| crystal | space group | theory | E_f [eV/atom] |
|---|---|---|---|
| LiGaSnF6 | Pc | DFT-PBEsol | -2.56 |
| ZrTaN3 | P63mc | DFT-r2SCAN | -1.39 |